ωB97X-D3(BJ) gives gaseous Mg(SiH3)Cl⁺ (doublet, cation of: chloro(silyl)magnesium) a Mg-Si distance of 3.086 Å, a Mg-Cl distance of 2.123 Å and a Cl-Mg-Si angle of 179 degrees.

scalar-relativistic PBE0 gives a free pair of neutral hydrogen and scandium atoms (spin-polarized (unrestricted), lowest state found) (remark: unlike r2SCAN's) a net number of unpaired spins (0.2 Å apart) of 0.00, a net number of unpaired spins (0.25 Å apart) of 0.00, a net number of unpaired spins (0.3 Å apart) of 0.00, a net number of unpaired spins (0.35 Å apart) of 0.00 and a net number of unpaired spins (1.4 Å apart) of 0.00.

DFT-PBEsol gives Ca-doped polar orthorhombic ZrO$_{2}$ (Pca2₁) with Ca on 3.12% of cation sites and charge-compensating vacancies on 1.56% of O sites (ε$_{biax}$ = +3%, (001) film, one Zr$_{31}$CaO$_{63}$ SQS, monodomain, axes: 1 long, 3 along P (P = 0 in fluorite)) (remark: not checked against measurements) a piezoelectric constant e33 of -2.37 C/m², a piezoelectric constant e31 of -3.66 C/m², a piezoelectric constant e32 of -2.50 C/m², a piezoelectric constant e15 of -0.72 C/m² and a piezoelectric constant e24 of 0.43 C/m².

ωB97M(2)//PBE0-D3(BJ) gives the gas-phase reaction Ru(thd)2(CO)2 → Ru(thd)(CO)2 + thd (thd: 2,2,6,6-tetramethyl-3,5-heptanedionato) (remark: not checked against measurements) a bond dissociation enthalpy at 298 K of 357.8 kJ/mol.

transition-state theory on rev-vdW-DF2//r²SCAN+rVV10 predicts that the reaction O-H* + Mo(MeCp)(CO)2(NO) → O-Mo(CO)2(NO)* + MeCpH (Mo(MeCp)(CO)2(NO) = dicarbonyl(methylcyclopentadienyl)(nitrosyl)molybdenum) on methylated amorphous SiO$_{2}$ with 2.8 Si-CH$_{3}$/nm² and 1.4 OH/nm² (model of SiOCH) (at a gas pressure of 10 Pa, in a 1.45 nm² simulation cell) (remark: this method missed its lab check on sticking probabilities; one patch of a glass that a learned potential made; the slab may have a lower form) has a log10 of the net rate per site in s⁻¹, ignoring competing reactions (150 °C) of -9.0, a log10 of the net rate per site in s⁻¹, ignoring competing reactions (250 °C) of -7.6, a log10 of the net rate per site in s⁻¹, ignoring competing reactions (350 °C) of -6.7 and a log10 of the net rate per site in s⁻¹, ignoring competing reactions (450 °C) of -6.0.

DD-RSH-CAM predicts that titanium replacing zirconium in ordered Hf$_{0.5}$Zr$_{0.5}$O$_{2}$ (space group P$\bar{1}$) (ordered phase of the alloy) (remark: this charge state isn't settled) has a distance from the Ti atom to its nearest neighbour, O (charge -2) of 2.15 Å and a displacement of the Ti atom from the lattice site (charge -2) of 0.06 Å.

scalar-relativistic r²SCAN gives a free pair of neutral gold and thallium atoms (lowest potential curve found, separated-atom asymptote set to zero) (remark: not checked against measurements) an interaction energy (1 Å apart) of 391.4 eV and an interaction energy (1.1 Å apart) of 252.0 eV.

rev-vdW-DF2 predicts that an adlayer of C2H5 on Mo(110) (1.12 nm² cell) (remark: a forced packing, past saturation) has a work function (9.8 per nm²) of 3.15 eV and a mean Bader charge per adsorbate (9.8 per nm²) of -0.48 e.

HISS gives interstitial O in amorphous In-Zn-O with an In/Zn atomic ratio of 5/1 (at a site where it rests at charge 0 as a peroxide ion, with O bonded to Zn at 2.05 Å, In at 2.30 Å, In at 2.37 Å, and O bonded to In at 2.12 Å, In at 2.23 Å, In at 2.39 Å, Fermi level at the conduction band minimum, against ½O2) (remark: a learned potential made the glass; not checked against measurements, and a related check on crystals missed; a single hole may be bound too weakly; one site in one model; includes a lasting rearrangement of the glass) a formation energy (charge -1) of -0.50 eV.

r²SCAN+rVV10 gives polar orthorhombic (Pca21) Hf0.5Zr0.5O2 with La on 6.25% of the cation sites and compensating vacancies on 1.56% of the O sites ((111) film at -2% biaxial strain, one quasi-random Hf15Zr15La2O63 cell, uniform polarization reversal with oxygen crossing the cation planes, through Pbcm) (remark: not checked against measurements) a switching barrier of 123.7 meV per formula unit, an energy of the reversed state relative to the start, with the dopants left in place of 10.7 meV per formula unit, a spontaneous polarization (half the charge switched along c) of 63.1 μC/cm² and a spontaneous polarization (normal to the film) of 37.6 μC/cm².

r²SCAN+rVV10//rev-vdW-DF2 gives the reaction CHCOH* → CCOH* + H* on Cu(111) (remark: not checked against measurements) a reaction energy (each species adsorbed separately) of 0.81 eV.

LAK on r²SCAN geometries gives an O atom (bonded to 2 In and 1 Ga; to 3 In and 1 Ga without the defect; 1.67 Å from the defect) at an O vacancy (charge +2; the missing O was bonded to 3 In; nearest metals In at 1.9 Å, In at 2.3 Å, In at 2.4 Å, In at 3.1 Å and Ga at 3.2 Å) in amorphous In-Ga oxide (In:Ga = 1:1) (remark: such values missed their lab check; a learned potential made the glass; the sign means little, as η is near 1) a quadrupole coupling C_Q of ¹⁷O of -4.23 MHz.